Calculated properties

compound	space group	case	theory	remark	ΔEf [eV]	lab value
Ni3IrGe2Si2	I4mm	neutral nickel on the iridium site (NiIr), 32-atom supercell, referenced to the pure elements	PET-OMat-S (machine-learned potential)	-	0.25	-
TaSnS2	P63/mmc	neutral vacant tin site (VSn), 32-atom supercell, referenced to the pure elements	r2SCAN	doubtful: it includes the strain energy of another functional's geometry	0.55	-
ordered Ge1.5Si1.5N4	P31c	neutral vacant nitrogen site (VN) (next to 1 Ge and 2 Si), 28-atom supercell, referenced to the pure elements	PET-OMat-S (machine-learned potential)	-	4.09	-
alpha-silicon nitride	-	neutral native silicon interstitial (Si_i), Si-rich environment, 28 atoms per supercell	PET-OMat-S (machine-learned potential)	-	5.75	-
ordered Sc0.5Al0.5N	C2/m	neutral aluminum on the scandium site (AlSc) (site 1 of 2), 24-atom supercell, referenced to the pure elements	PET-OMAD-S (machine-learned potential)	-	1.36	-
Zr2TiSe6	-	neutral Ti vacancy in a sheet, 36-atom cell, from the pure elements	PBE	doubtful	6.11	-
Si3C2	R-3m	neutral fluorine interstitial defect (F_i), Si-rich environment, 40 atoms per supercell	SevenNet-l3i5 (machine-learned potential)	-	0.54	-
ordered Sc0.75Ga0.25N	P4/mmm	neutral gallium on the scandium site (GaSc) (site 2 of 2), 32-atom supercell, referenced to the pure elements	PET-MAD-S 1.6 (machine-learned potential)	-	4.39	-
germanium-I	-	neutral monovacancy (VGe), 32-atom supercell, referenced to the pure elements	PET-MAD-S 1.6 (machine-learned potential)	-	2.52	Ge (diamond cubic, Fd-3m): vacancy formation energy 2 eV (approximate, charged vacancies, quenching)
PbCl2 (lead dichloride)	Fm-3m	neutral vacant chlorine site (VCl), Cl-rich environment, 24 atoms per supercell	r2SCAN	-	3.62	-
VSiC2	P3m1	neutral V vacancy (site 1 of 2), 32-atom cell, from the pure elements	PBE	doubtful: it includes the strain energy of another functional's geometry	4.17	-
In2BAs3	P3m1	neutral In interstitial, under +3% of biaxial strain in the (0001) plane (on the ordered crystal's own axes), 24-atom cell, from the pure elements	PBE+D3(BJ)	doubtful: it includes the strain energy of another functional's geometry	0.68	-
ordered Mo0.5W0.5O3	P4mm	neutral tungsten on the molybdenum site (WMo), 32-atom supercell, referenced to the pure elements	SCAN	doubtful: it includes the strain energy of another functional's geometry	-0.60	-
ordered Hf0.25Zr0.75O2	I-42m	neutral hydrogen interstitial defect (H_i), 24-atom supercell, referenced to the pure elements	LDA	doubtful: it includes the strain energy of another functional's geometry	2.11	-
orthorhombic iron disulphide	-	neutral vacant iron site (VFe), Fe-rich environment, 48 atoms per supercell	r2SCAN+rVV10	doubtful: it includes the strain energy of another functional's geometry	3.06	-
Mg2ZnO3	P21/m	neutral vacant zinc site (VZn), 24-atom supercell, referenced to the pure elements	r2SCAN	-	5.84	-
ordered GaAs0.5P0.5	P-4m2	neutral phosphorus on the arsenic site (PAs), 32-atom supercell, referenced to the pure elements	PET-OMat-S (machine-learned potential)	-	-0.18	-
wurtzite silicon carbide	-	neutral vacant carbon site (VC), C-rich environment, 36 atoms per supercell	PBEsol	-	4.54	-
AuInO2	R-3m	neutral native gold interstitial (Au_i), 28-atom supercell, referenced to the pure elements	MACE-MPA-0 (machine-learned potential)	-	2.37	-
zinc-blende GaBi	F-43m	neutral Bi-on-Ga antisite, 32-atom cell, Ga-rich	PBE	-	0.89	-
NaCl-type zirconium monoarsenide	-	neutral vacant arsenic site (VAs), Zr-rich environment, 32 atoms per supercell	PBE	-	0.42	-
ordered MgS0.5Se0.5	R-3m	neutral selenium on the sulfur site (SeS), 28-atom supercell, referenced to the pure elements	PW91	doubtful: it includes the strain energy of another functional's geometry	0.48	-
ferroselite (iron diselenide)	-	neutral native selenium interstitial (Se_i), Se-rich environment, 24 atoms per supercell	PBE	doubtful	5.11	-
ordered W0.25Mo0.75Te2	P-6m2	neutral tungsten on the molybdenum site (WMo) (site 2 of 2), 36-atom supercell, referenced to the pure elements	r2SCAN	doubtful: it includes the strain energy of another functional's geometry	0.65	-
Na3PaF8	I4/mmm	neutral He interstitial, 24-atom cell, from the pure elements	r2SCAN	doubtful: it includes the strain energy of another functional's geometry	0.24	-
Ge2SiN4	R3m	neutral vacant germanium site (VGe) (6-fold site), 28-atom supercell, referenced to the pure elements	MACE-MPA-0+D3(BJ) (machine-learned potential)	-	7.07	-
Mg5ZnO6	P31m	neutral vacant oxygen site (VO) (site 2 of 3), 36-atom supercell, referenced to the pure elements	PBEsol	-	6.22	-
ordered SnS1.5Se0.5	P-1	neutral native selenium interstitial (Se_i), 24-atom supercell, referenced to the pure elements	SCAN	doubtful: it includes the strain energy of another functional's geometry	2.26	-
CdHgZnTe3	Imm2	neutral vacant cadmium site (VCd), 30-atom supercell, referenced to the pure elements	PBE	-	2.26	-
ordered InSe0.75S0.25	P3m1	neutral selenium on the sulfur site (SeS), 32-atom supercell, referenced to the pure elements	PET-OMAD-S+D3(BJ) (machine-learned potential)	-	0.29	-
Ga3AsSb2	P3m1	neutral antimony on the arsenic site (SbAs), 24-atom supercell, referenced to the pure elements	PBE	-	0.25	-
B2 CoFe	Pm-3m	neutral vacant cobalt site (VCo), Fe-rich environment, 32 atoms per supercell	PBE	-	1.39	-